Sr2FeNbO6 (Fm-3m): calculated and measured properties

Band gap
- calculated, DFT-LDA: 0.00 eV
- calculated, HLE17: 1.05 eV
- calculated, r2SCAN+U: 2.59 eV
- calculated, WC: 0.00 eV
- calculated, hybrid DFT (HSE06): 3.50 eV
- calculated, LAK: 1.25 eV
- calculated, PBEsol+DMFT: 2.33 eV
- calculated, DFT (r2SCAN): 0.86 eV
- calculated, DFT (PBEsol): 0.00 eV
- experiment: 2.06 eV (cubic double perovskite)